First-principles data

monoclinic magnesium zirconium oxide (MgZr₄O₉) (C2/m) by r2SCAN → mean atomic volume 12 Å³ per atom
orthorhombic strontium magnesium silicide (SrMg₅Si₂) (Immm) by r2SCAN → mean atomic volume 23 Å³ per atom